Calculated properties

## rhodium, (11-20)-cut slab, approximately 8 Å thick, with Co on the outermost Rh sites
DFT (PBEsol) results
DOS near E_F (about ±0.2 eV): 1.895 states/eV per atom
spin polarisation near the Fermi level: -22.43 %
largest local spin magnetic moment μ_spin: 2.116 μB

## Hf2TiC3 (P-3m1), (10-10) surface, 5.5 Å film
DFT (PBEsol) results
DOS near E_F (about ±0.2 eV): 0.506 states/eV per atom

## ErP (Fm-3m)
DFT (PBEsol) results
remark: not the ground state
DOS near E_F (about ±0.2 eV): 3.733 states/eV per atom
avg. Fermi velocity v_F: 0.658 10⁵ m/s
spin polarisation near the Fermi level: -91.57 %
largest local spin magnetic moment μ_spin: 2.673 μB
measured: ordered moment 5.7 μB (for Er)

## hexagonal molybdenum monocarbide (P6_3/mmc, hexagonal), (10-10) face, d_slab = 7.5 Å
PW91 results
DOS near E_F (about ±0.2 eV): 0.417 states/eV per atom